DFT results

InGaAsSb (Pmm2), +1.2% biaxial strain in the (001) plane
functional: PET-MAD-S 1.6 (machine-learned potential)
E(ε) − E(0): 1.934 meV atom⁻¹
average in-plane normal stress (+ tensile, − compressive): 0.885 GPa

LaYAl2O6 (R32), under biaxial strain of +1% in the (0001) plane
functional: PBE
E(ε) − E(0): 2.702 meV atom⁻¹
average in-plane normal stress (+ tensile, − compressive): 4.271 GPa

KMo2AgC2 (P-6m2), uniaxial ε_[0001] = +1.5%, ε_⊥ = 0
functional: SevenNet-l3i5 (machine-learned potential)
E(ε) − E(0): 1.813 meV atom⁻¹
uniaxial stress (tension positive): 2.375 GPa

CsCaI2Br (Pmmm), under biaxial strain of +2% in the (001) plane
functional: PBEsol
E(ε) − E(0): 3.544 meV atom⁻¹
average in-plane normal stress (+ tensile, − compressive): 0.697 GPa

MgZn2O3 (I-4m2), under biaxial strain of +2.4% in the (001) plane
functional: SevenNet-l3i5 (machine-learned potential)
E(ε) − E(0): 4.001 meV atom⁻¹
average in-plane normal stress (+ tensile, − compressive): 2.100 GPa

MoSSe (P3m1), under biaxial strain of +1% in the (0001) plane
functional: PET-OMat-S+D3(BJ) (machine-learned potential)
E(ε) − E(0): 2.685 meV atom⁻¹
average in-plane normal stress (+ tensile, − compressive): 2.297 GPa

K5AgS3 (P-62m), under biaxial strain of -1.5% in the (0001) plane
functional: PBEsol
E(ε) − E(0): 3.058 meV atom⁻¹
average in-plane normal stress (+ tensile, − compressive): -1.005 GPa

orthorhombic SrSnO3 (Pnma), +2% [010] uniaxial strain
functional: MACE-MPA-0 (machine-learned potential)
E(ε) − E(0): 3.087 meV atom⁻¹
uniaxial stress (tension positive): 3.532 GPa

RuCo11 (Pmm2), -3% biaxial strain in the (001) plane
functional: PBE
remark: doubtful
E(ε) − E(0): 26.11 meV atom⁻¹

Mg3P2 (Pn-3m), -0.75% biaxial strain in the (111) plane
functional: SevenNet-0 (machine-learned potential)
E(ε) − E(0): 0.894 meV atom⁻¹
average in-plane normal stress (+ tensile, − compressive): -0.866 GPa

SnSiO4 (Cmmm), (001) in-plane biaxial strain of +1.5%, no out-of-plane cell relaxation
functional: rev-vdW-DF2
E(ε) − E(0): 6.491 meV atom⁻¹
average in-plane normal stress (+ tensile, − compressive): 6.458 GPa

ZrTiSe4 (P2/m), +1% biaxial strain in the (100) plane
functional: PBE+D3(BJ)
E(ε) − E(0): 1.598 meV atom⁻¹
average in-plane normal stress (+ tensile, − compressive): 1.243 GPa

KCuH3 (I4/mcm), uniaxial ε_[110] = +2.4%, ε_⊥ = 0
functional: PET-OMat-S+D3(BJ) (machine-learned potential)
E(ε) − E(0): 0.816 meV atom⁻¹
uniaxial stress (tension positive): 0.950 GPa

Li6NbAsO8 (P2), +3% [010] uniaxial strain
functional: PET-MAD-S 1.6+D3(BJ) (machine-learned potential)
E(ε) − E(0): 3.641 meV atom⁻¹
uniaxial stress (tension positive): 4.291 GPa

Ta2WN3 (P-6), -1.5% [0001] uniaxial strain
functional: PET-OMAD-S (machine-learned potential)
E(ε) − E(0): 4.429 meV atom⁻¹
uniaxial stress (tension positive): -8.500 GPa

TiNbSi4 (Amm2), uniaxial ε_[001] = +3%, ε_⊥ = 0
functional: PET-OMat-S (machine-learned potential)
E(ε) − E(0): 7.849 meV atom⁻¹
uniaxial stress (tension positive): 5.485 GPa

β-K2SO4-type Ba2SiO4, under biaxial strain of +1.5% in the (010) plane
functional: PET-OMAD-S (machine-learned potential)
E(ε) − E(0): 3.009 meV atom⁻¹
average in-plane normal stress (+ tensile, − compressive): 1.976 GPa

BaSrZr2O6 (Amm2), under biaxial strain of +2.4% in the (100) plane
functional: rigid-ion Morse (force field)
remark: doubtful
E(ε) − E(0): 20.69 meV atom⁻¹
average in-plane normal stress (+ tensile, − compressive): 8.863 GPa

Bi3SbTe6, 2D form, uniaxially strained by -1.2% along a shortest lattice vector
functional: PBE
E(ε) − E(0): 0.869 meV atom⁻¹
2D uniaxial stress σ (positive in tension): -0.642 N/m

MoReS4, 2D form, +1.5% in-plane biaxial strain
functional: MACE-MPA-0 (machine-learned potential)
E(ε) − E(0): 8.368 meV atom⁻¹
mean normal membrane stress (tension positive): 2.867 N/m

W2Se3S (Cm), under biaxial strain of +2.4% in the (001) plane
functional: GFN1-xTB (tight binding)
E(ε) − E(0): 13.27 meV atom⁻¹
average in-plane normal stress (+ tensile, − compressive): 4.668 GPa

Sr2NbTiO6 (P4/mmm), +2% [001] uniaxial strain
functional: PET-OMAD-S (machine-learned potential)
E(ε) − E(0): 4.333 meV atom⁻¹
uniaxial stress (tension positive): 5.489 GPa

cubic CsPbBr3 (Pm-3m), -3% [110] uniaxial strain
functional: PET-OMAD-S (machine-learned potential)
E(ε) − E(0): 1.244 meV atom⁻¹
uniaxial stress (tension positive): -0.361 GPa

TaTiN2 (P-6), (0001) in-plane biaxial strain of +1.5%, no out-of-plane cell relaxation
functional: MACE-MPA-0 (machine-learned potential)
E(ε) − E(0): 8.843 meV atom⁻¹
average in-plane normal stress (+ tensile, − compressive): 8.328 GPa

Ba3FeN3 (P6_3/m), under biaxial strain of -4.5% in the (0001) plane
functional: MACE-MPA-0 (machine-learned potential)
E(ε) − E(0): 27.58 meV atom⁻¹
average in-plane normal stress (+ tensile, − compressive): -4.844 GPa

LaSi2NbO8 (I-4m2), under biaxial strain of +2.25% in the (001) plane
functional: PBE
E(ε) − E(0): 9.334 meV atom⁻¹
average in-plane normal stress (+ tensile, − compressive): 5.451 GPa

SiGe5N8 (Pm), under biaxial strain of +1.6% in the (001) plane
functional: r²SCAN
E(ε) − E(0): 7.012 meV atom⁻¹
average in-plane normal stress (+ tensile, − compressive): 5.947 GPa

Mg3PAs (Cmme), -1% biaxial strain in the (100) plane
functional: PET-OMAD-S+D3(BJ) (machine-learned potential)
E(ε) − E(0): 1.782 meV atom⁻¹
average in-plane normal stress (+ tensile, − compressive): -1.353 GPa

orthorhombic FeS2, +1.6% [001] uniaxial strain
functional: PBE
E(ε) − E(0): 2.660 meV atom⁻¹
uniaxial stress (tension positive): 4.066 GPa

MgZn5O6 (P3m1), -1% biaxial strain in the (0001) plane
functional: PBEsol
E(ε) − E(0): 1.722 meV atom⁻¹
average in-plane normal stress (+ tensile, − compressive): -2.183 GPa

WMoS4, sheet, +1% uniaxial strain in its plane, at right angles to a shortest lattice vector
functional: PBEsol
E(ε) − E(0): 1.134 meV atom⁻¹
2D uniaxial stress σ (positive in tension): 1.367 N/m

In2PAs (R3m), under biaxial strain of -3% in the (0001) plane
functional: GFN1-xTB (tight binding)
E(ε) − E(0): 15.49 meV atom⁻¹
average in-plane normal stress (+ tensile, − compressive): -3.083 GPa